Within one-shot HSE06 on r2SCAN+rVV10 orbitals and geometries, a T-phase (P42/nmc) ZrO2 (110) film with 2 layers of metal ions and vacuum on both sides (indexed with a = 3.6 Å, b = 3.6 Å, c = 5.2 Å, slab cell relaxed in plane at fixed symmetry, per-area values normalized to the as-cut area, no adsorbates) (remark: not checked against measurements; the film left that phase as it relaxed, and what it became depends on the search; the k-mesh can miss a band edge) is found to have a mean IE of the two faces of 6.85 eV, an EA (average of both surfaces) of 3.68 eV and a calculated E_gap (counting any surface states) of 3.17 eV.